Calculated properties

formula & space group & system & theory & result & measured \\
\hline
Ta1 Ti1 W2 & P4mm, #99 & neutral Ti-site vacancy (V_Ti), 32 atoms/cell & r2SCAN & mean radial shift ⟨Δr⟩ of the defect's first neighbours (negative if inward) -0.036 Å; largest atomic shift in the host crystal 0.153 Å & - \\
Rh1 V1 & P4/mmm, #123 & - & HSE12s & N(E) within ~0.4 eV of EF 0.818 states/eV per atom & - \\
Mg15 N24 P8 Re1 & P1, #1 & - & LDA & calculated energy separation between the highest filled and lowest empty states 0.286 eV & - \\
Al12 Ga1 Zn3 & P4/mmm, #123 & neutral Ga-on-Al antisite (Ga_Al) (site 5 of 5), 32 atoms/cell & r2SCAN & mean radial shift ⟨Δr⟩ of the defect's first neighbours (negative if inward) 0.017 Å; largest atomic shift in the host crystal 0.050 Å & - \\
PdSn & P63/mmc & (10-10) surface, 3.5 Å film & PBEsol & calculated VBM–CBM gap 0.00 eV & bulk PdSn (B31, Pnma): band gap = 0 eV (a metal, no gap) \\
Cu2 Ge1 S3 Te1 Zn1 & Cm, #8 & - & TASK & calculated largest gap near EF 0.852 eV; calculated energy separation between the highest filled and lowest empty states 0.852 eV & - \\
Li2ZnSi & F-43m & - & PBEsol & Hill shear modulus 54.87 GPa; VRH Young's modulus 126.9 GPa; C11 104.6 GPa; C12 40.00 GPa; C44 78.24 GPa & - \\
AlB2-type ZrB2 & P6/mmm & - & r2SCAN+SOC & N(E) within ~0.4 eV of EF 0.098 states/eV per atom & - \\
Al2 As1 Ga4 N3 P2 & R3, #146 & - & PBEsol & V/N 15.5 A^3/atom & - \\
MnFe2PdNi2 & - & (110) film, about 7 Å thick (on the ordered crystal's own axes) & PBEsol & lattice parameter a 3.689 Å; b-axis length 10.49 Å; ⟨dNN⟩ 2.433 Å; thickness d from the bottommost to the topmost atom 5.965 Å & - \\
Ir4 Pd5 & I4/mmm, #139 & - & HSE06 & ΔEf 0.17 eV per atom & - \\
wurtzite GaAs & P63mc, #186 & Pd on the Ga site (Pd_Ga), 1 out of 18 & r2SCAN & calculated largest gap near EF 0.379 eV; calculated energy separation between the highest filled and lowest empty states 0.000 eV & undoped GaAs (cubic, F-43m): band gap = 1.42 eV (direct) \\